{"formula": "3C-SiC", "case": "interstitial Ru", "xc": "DD-RSH-CAM", "remark": "this charge state isn't settled", "nearest-neighbour distance dNN of Ru (neighbour: Si), charge +2 [Å]": 2.14, "nearest-neighbour distance dNN of Ru (neighbour: Si), charge +1 [Å]": 2.15, "nearest-neighbour distance dNN of Ru (neighbour: C), charge -1 [Å]": 1.99}